[MS1] Pt3In2 (space group P63/mmc), -3% uniaxial strain along [1-100] (remark: doubtful): density of states within about 0.4 eV of the Fermi level = 0.230 states/eV per atom
[HSE06] Hf2TiSnTe6S2 (space group P2/m): density of states within about 0.4 eV of the Fermi level = 0.184 states/eV per atom